Simulation summary

BaLaB12 in Fm-3m by r²SCAN → unscreened intraband plasma energy 4.08 eV, lowest bulk plasmon energy 1.44 eV, optical transparency window width ΔE above the plasmon 0.53 eV, solar absorptance of an opaque sample 60 %, VLT (10 nm film) 63 %, mean imaginary dielectric constant ε₂ due to interband transitions at wavelengths of 800 to 2500 nm 3.5
Mo5Rh6Pd in Immm by r²SCAN → unscreened intraband plasma energy 3.96 eV, lowest unscreened intraband plasma energy over electric-field directions 3.12 eV, lowest bulk plasmon energy 9.91 eV, quasi-static Q_LSPR (−ε_1/ε_2) at 633 nm 0.27, solar absorptance of an opaque sample 28 %, VLT (10 nm film) 9 %
Ca2Pd3SnGe4 in P-4m2 by r²SCAN → unscreened intraband plasma energy 4.37 eV, lowest unscreened intraband plasma energy over electric-field directions 3.52 eV, lowest bulk plasmon energy 13.82 eV, quasi-static Q_LSPR (−ε_1/ε_2) at 633 nm 0.27, solar absorptance of an opaque sample 41 %, VLT (10 nm film) 33 %
TaRu3 in Imm2 by r²SCAN → unscreened intraband plasma energy 5.87 eV, lowest unscreened intraband plasma energy over electric-field directions 4.40 eV, lowest bulk plasmon energy 10.88 eV, quasi-static Q_LSPR (−ε_1/ε_2) at 633 nm 0.01, solar absorptance of an opaque sample 32 %, VLT (10 nm film) 9 %
ZrNi2Si2 in I4/mmm by r²SCAN → unscreened intraband plasma energy 5.33 eV, lowest unscreened intraband plasma energy over electric-field directions 4.67 eV, lowest bulk plasmon energy 18.60 eV, solar absorptance of an opaque sample 46 %, VLT (10 nm film) 33 %, width of the photon-energy range with hyperbolic dispersion 0.00 eV
VCrRuAl in F-43m by r²SCAN → unscreened intraband plasma energy 3.25 eV, lowest bulk plasmon energy 19.68 eV, solar absorptance of an opaque sample 48 %, VLT (10 nm film) 19 %, mean imaginary dielectric constant ε₂ due to interband transitions at wavelengths of 800 to 2500 nm 18
half-Heusler LiAuSb by r²SCAN → unscreened intraband plasma energy 6.15 eV, lowest bulk plasmon energy 2.36 eV, optical transparency window width ΔE above the plasmon 0.00 eV, quasi-static Q_LSPR (−ε_1/ε_2) at 633 nm 2.5, solar absorptance of an opaque sample 34 %, VLT (10 nm film) 83 %
ScMg2Zr4 in Cmmm by r²SCAN → unscreened intraband plasma energy 3.12 eV, lowest unscreened intraband plasma energy over electric-field directions 2.33 eV, lowest bulk plasmon energy 14.02 eV, quasi-static Q_LSPR (−ε_1/ε_2) at 633 nm 0.29, solar absorptance of an opaque sample 35 %, VLT (10 nm film) 22 %
Ti2IrIn in P4/mmm by r²SCAN → unscreened intraband plasma energy 3.14 eV, lowest unscreened intraband plasma energy over electric-field directions 2.24 eV, lowest bulk plasmon energy 13.13 eV, solar absorptance of an opaque sample 46 %, VLT (10 nm film) 19 %, width of the photon-energy range with hyperbolic dispersion 0.00 eV
BaPd3Si2 in P6/mmm by r²SCAN → unscreened intraband plasma energy 4.28 eV, lowest unscreened intraband plasma energy over electric-field directions 3.80 eV, lowest bulk plasmon energy 11.35 eV, quasi-static Q_LSPR (−ε_1/ε_2) at 633 nm 0.48, solar absorptance of an opaque sample 45 %, VLT (10 nm film) 45 %
CuAg6 in C2/m by r²SCAN → unscreened intraband plasma energy 8.73 eV, lowest unscreened intraband plasma energy over electric-field directions 8.66 eV, quasi-static Q_LSPR (−ε_1/ε_2) at 633 nm 11, solar absorptance of an opaque sample 11 %, VLT (10 nm film) 59 %, width of the photon-energy range with hyperbolic dispersion 0.00 eV
LiPd7 in Fm-3m by r²SCAN → unscreened intraband plasma energy 5.74 eV, lowest bulk plasmon energy 7.83 eV, quasi-static Q_LSPR (−ε_1/ε_2) at 633 nm 1.1, solar absorptance of an opaque sample 25 %, VLT (10 nm film) 27 %, mean imaginary dielectric constant ε₂ due to interband transitions at wavelengths of 800 to 2500 nm 48
Sr3Pd2Ga4 in C2/m by r²SCAN → unscreened intraband plasma energy 4.08 eV, lowest unscreened intraband plasma energy over electric-field directions 2.84 eV, lowest bulk plasmon energy 11.20 eV, quasi-static Q_LSPR (−ε_1/ε_2) at 633 nm 1.1, solar absorptance of an opaque sample 36 %, VLT (10 nm film) 45 %
Ca2Pd4Sb3As in P-4m2 by r²SCAN → unscreened intraband plasma energy 4.15 eV, lowest unscreened intraband plasma energy over electric-field directions 3.37 eV, lowest bulk plasmon energy 2.49 eV, optical transparency window width ΔE above the plasmon 0.00 eV, quasi-static Q_LSPR (−ε_1/ε_2) at 633 nm 0.99, solar absorptance of an opaque sample 38 %
Cu6AgGa in P-6m2 by r²SCAN → unscreened intraband plasma energy 7.23 eV, lowest unscreened intraband plasma energy over electric-field directions 6.79 eV, lowest bulk plasmon energy 10.93 eV, quasi-static Q_LSPR (−ε_1/ε_2) at 633 nm 1.9, solar absorptance of an opaque sample 22 %, VLT (10 nm film) 35 %
PdZn4 in Cmmm by r²SCAN → unscreened intraband plasma energy 7.84 eV, lowest unscreened intraband plasma energy over electric-field directions 7.26 eV, lowest bulk plasmon energy 13.01 eV, quasi-static Q_LSPR (−ε_1/ε_2) at 633 nm 0.64, solar absorptance of an opaque sample 26 %, VLT (10 nm film) 20 %
La3NiIr2Zn3 in P-62m by r²SCAN → unscreened intraband plasma energy 3.54 eV, lowest unscreened intraband plasma energy over electric-field directions 3.30 eV, lowest bulk plasmon energy 12.81 eV, quasi-static Q_LSPR (−ε_1/ε_2) at 633 nm 0.05, solar absorptance of an opaque sample 39 %, VLT (10 nm film) 21 %
MnNi3 in C2/m by r²SCAN → unscreened intraband plasma energy 5.95 eV, lowest unscreened intraband plasma energy over electric-field directions 5.43 eV, lowest bulk plasmon energy 11.31 eV, quasi-static Q_LSPR (−ε_1/ε_2) at 633 nm 0.27, solar absorptance of an opaque sample 35 %, VLT (10 nm film) 23 %
La4Ag3Au in P4/mmm by r²SCAN → unscreened intraband plasma energy 4.85 eV, lowest unscreened intraband plasma energy over electric-field directions 4.48 eV, lowest bulk plasmon energy 10.53 eV, quasi-static Q_LSPR (−ε_1/ε_2) at 633 nm 0.18, solar absorptance of an opaque sample 41 %, VLT (10 nm film) 32 %
LaMgPdGe2 in I-4m2 by r²SCAN → unscreened intraband plasma energy 3.86 eV, lowest unscreened intraband plasma energy over electric-field directions 3.48 eV, lowest bulk plasmon energy 14.63 eV, interband threshold energy E_ib 0.35 eV, solar absorptance of an opaque sample 49 %, VLT (10 nm film) 28 %
MgPt4Cu3 in Pmma by r²SCAN → unscreened intraband plasma energy 5.03 eV, lowest unscreened intraband plasma energy over electric-field directions 4.83 eV, quasi-static Q_LSPR (−ε_1/ε_2) at 633 nm 0.38, solar absorptance of an opaque sample 34 %, VLT (10 nm film) 24 %, width of the photon-energy range with hyperbolic dispersion 0.00 eV
ZrPdPt4 in Cmcm by r²SCAN → unscreened intraband plasma energy 3.97 eV, lowest unscreened intraband plasma energy over electric-field directions 3.50 eV, solar absorptance of an opaque sample 38 %, VLT (10 nm film) 18 %, width of the photon-energy range with hyperbolic dispersion 0.00 eV, mean imaginary dielectric constant ε₂ due to interband transitions at wavelengths of 800 to 2500 nm 51
ThV2Al20 in Fd-3m by r²SCAN → unscreened intraband plasma energy 2.96 eV, lowest bulk plasmon energy 16.31 eV, quasi-static Q_LSPR (−ε_1/ε_2) at 633 nm 0.60, solar absorptance of an opaque sample 27 %, VLT (10 nm film) 16 %, mean imaginary dielectric constant ε₂ due to interband transitions at wavelengths of 800 to 2500 nm 92
Zr2PdCu3Al2 in P3m1 by r²SCAN → unscreened intraband plasma energy 3.12 eV, lowest unscreened intraband plasma energy over electric-field directions 1.92 eV, lowest bulk plasmon energy 14.35 eV, solar absorptance of an opaque sample 49 %, VLT (10 nm film) 23 %, width of the photon-energy range with hyperbolic dispersion 0.01 eV